Computed values

Y4Al5Zn (Amm2), +0.5% uniaxial strain along [100]; MACE-MPA-0 (machine-learned potential); energy relative to the unstrained structure 0.200 meV/atom; uniaxial stress (tension positive) 0.591 GPa
orthorhombic Ba3Ge4 (Cmmm), -1.5% biaxial strain in the (001) plane, other dimensions held; PBEsol; energy relative to the unstrained structure 3.452 meV/atom; avg. in-plane stress (+ = tension) -1.311 GPa
orthorhombic TiSe5 (Cmcm), +1.2% biaxial strain in the (010) plane; PET-MAD-S 1.6+D3(BJ) (machine-learned potential); energy relative to the unstrained structure 2.346 meV/atom; avg. in-plane stress (+ = tension) 1.303 GPa
tetragonal Mg7MnO8 (P4/mmm), +1% uniaxial strain along [110], other dimensions held; MACE-MPA-0+D3(BJ) (machine-learned potential); energy relative to the unstrained structure 0.880 meV/atom; uniaxial stress (tension positive) 2.881 GPa
hexagonal Fe2Ni7 (P-62m), -1.2% biaxial strain in the (10-10) plane; EAM (force field); energy relative to the unstrained structure 3.580 meV/atom; avg. in-plane stress (+ = tension) -4.566 GPa
V4Pd4AgAu3 (C2), -1% biaxial strain in the (001) plane; r²SCAN (remark: doubtful); energy relative to the unstrained structure 1.285 meV/atom; avg. in-plane stress (+ = tension) -1.362 GPa
tetragonal Mn3Pt (P-4m2), -0.8% uniaxial strain along [100]; SevenNet-0 (machine-learned potential) (remark: doubtful); energy relative to the unstrained structure 0.218 meV/atom; uniaxial stress (tension positive) -0.669 GPa
tetragonal Ti2Fe2Ir2SnAl (P-4m2), -3% uniaxial strain along [110]; r²SCAN (remark: doubtful); energy relative to the unstrained structure 7.616 meV/atom
BaAuAg (C2/m), -1.5% uniaxial strain along [100]; MACE-MPA-0 (machine-learned potential); energy relative to the unstrained structure 0.869 meV/atom; uniaxial stress (tension positive) -0.612 GPa
trigonal TiNi2Si6 (P-3m1), -2% biaxial strain in the (0001) plane; r²SCAN (remark: doubtful); energy relative to the unstrained structure 12.25 meV/atom
Pb5MgSe3Te3 (P3m1), -1.5% biaxial strain in the (11-20) plane; r²SCAN; energy relative to the unstrained structure 3.500 meV/atom; avg. in-plane stress (+ = tension) -1.244 GPa
Hf3PbO (Cmcm), -2% biaxial strain in the (010) plane; PET-OMAD-S (machine-learned potential); energy relative to the unstrained structure 10.10 meV/atom; avg. in-plane stress (+ = tension) -4.413 GPa
CsCl-type TiRu, -1.5% uniaxial strain along [111]; SevenNet-l3i5 (machine-learned potential); energy relative to the unstrained structure 1.702 meV/atom; uniaxial stress (tension positive) -2.487 GPa
wurtzite beryllium monoxide (P63mc), +5.4% shear strain between [11-20] and [1-100]; WC; energy relative to the unstrained structure 9.573 meV/atom; stress in shear 8.107 GPa
ilmenite-type zinc metasilicate (R-3), +3.6% uniaxial strain along [0001]; MACE-MPA-0+D3(BJ) (machine-learned potential); energy relative to the unstrained structure 9.084 meV/atom; uniaxial stress (tension positive) 8.679 GPa
monoclinic In5GaN2As4 (Cm), -2% biaxial strain in the (010) plane; PET-OMAD-S (machine-learned potential); energy relative to the unstrained structure 6.786 meV/atom; avg. in-plane stress (+ = tension) -2.443 GPa
RbPrSe2 (R-3m), +2.4% biaxial strain in the (10-10) plane, other dimensions held; MACE-MPA-0 (machine-learned potential); energy relative to the unstrained structure 9.250 meV/atom; avg. in-plane stress (+ = tension) 1.708 GPa
EuGe2-type barium silicide, -0.8% uniaxial strain along [11-20]; SevenNet-l3i5 (machine-learned potential); energy relative to the unstrained structure 0.210 meV/atom; uniaxial stress (tension positive) -0.325 GPa
rhombohedral Pb7S3Se3Te (R3m), +2% biaxial strain in the (0001) plane, other dimensions held; SevenNet-0 (machine-learned potential); energy relative to the unstrained structure 6.681 meV/atom; avg. in-plane stress (+ = tension) 1.738 GPa
orthorhombic ordered WSi1.5Ge0.5 (Amm2), +1.2% uniaxial strain along [100]; PET-OMAD-S (machine-learned potential); energy relative to the unstrained structure 2.453 meV/atom; uniaxial stress (tension positive) 4.708 GPa
rhombohedral dibismuth triselenide (R-3m), -1.5% uniaxial strain along [1-100]; PET-OMat-S+D3(BJ) (machine-learned potential); energy relative to the unstrained structure 0.948 meV/atom; uniaxial stress (tension positive) -0.714 GPa
triclinic Ag5Al4 (P-1), +1.5% uniaxial strain along [001]; EAM (force field); energy relative to the unstrained structure 1.058 meV/atom; uniaxial stress (tension positive) 1.299 GPa
rhombohedral GaIn3AlN5 (R3m), -2.25% uniaxial strain along [11-20]; PET-OMAD-S (machine-learned potential); energy relative to the unstrained structure 3.931 meV/atom; uniaxial stress (tension positive) -4.128 GPa
monoclinic Pb4Sn3S6Se (Cm), +1% uniaxial strain along [010]; r²SCAN; energy relative to the unstrained structure 0.465 meV/atom; uniaxial stress (tension positive) 0.594 GPa